DFT results

[PBE+D3] trigonal AlIn2N3 (space group P3m1) (remark: doubtful: it includes the strain energy of another functional's geometry): E_f = -0.37 eV atom⁻¹
[DFT (PBE)] orthorhombic CoFe2Mn (space group Pmmm): E_f = 0.03 eV atom⁻¹
[DFT (PBEsol)] triclinic ordered Ge0.5Sn0.25Si0.25O2 (space group P1), 2 + 2 superlattice: E_f = -1.86 eV atom⁻¹
[r2SCAN meta-GGA] SnSb2Te4, sheet, two layers, turned 180°, Te over Te: electron affinity (EA) = 4.16 eV
[DFT (PBEsol)] rock-salt AgCl (space group Fm-3m): electron effective mass m* = 0.25 m₀ [experiment: electron mass = 0.41 m_e (polaron)]
[GW (G₀W₀@PBE)] cubic gallium monoarsenide: computed energy band gap = 1.33 eV [experiment: band gap = 1.43 eV (zincblende)]
[DFT (PBEsol)] orthorhombic NbTaCN (space group Pmma), 1 + 1 superlattice: density of states within about 0.4 eV of the Fermi energy = 0.411 states/eV per atom
[SevenNet-l3i5+D3(BJ) (machine-learned potential)] ZrSnSSe3 (space group P3m1), 1 + 1 superlattice: cell volume per atom = 24.7 Å3/atom